Computed values

Within r2SCAN + T-matrix and Boltzmann transport, interstitial boron in 3C-SiC (charge state +1, free-carrier scattering neglected) (remark: this method missed its lab check on dopants that give free carriers; the defect's scattering is probably a little low; may not be converged in the phonon mesh) is found to have a defect concentration for a 10% reduction in lattice thermal conductivity at 300 K of 9.1e+18 per cm³ and a defect concentration for a 50% reduction in lattice thermal conductivity at 300 K of 2e+20 per cm³.